Simulation summary

formula, system, method, remark, "decadic logarithm of the rate per available site in 1/s, from the gas phase over the barrier, at 1 Torr and 400 °C", "decadic logarithm of the rate per available site in 1/s, from the gas phase over the barrier, at 1 Torr and 600 °C", "decadic logarithm of the rate per available site in 1/s, from the gas phase over the barrier, at 1 Torr and 800 °C", "decadic logarithm of the rate per available site in 1/s, from the gas phase over the barrier, at 1 Torr and 1000 °C", log10 of the rate constant in s⁻¹ from the adsorbed state at 400 °C, log10 of the rate constant in s⁻¹ from the adsorbed state at 600 °C
Si(110) surface with its remaining dangling bonds terminated by H, "reaction SiHCl3(g) → SiCl3* + H* (dissociative adsorption) at two top atoms that surface each other across a trough (bare Si and bare Si), 1.25 nm² cell", transition-state theory on rev-vdW-DF2//r2SCAN+rVV10, r2SCAN+rVV10 missed its lab check on barriers, 3.3, 3.1, 3.0, 3.0, 12.2, 12.3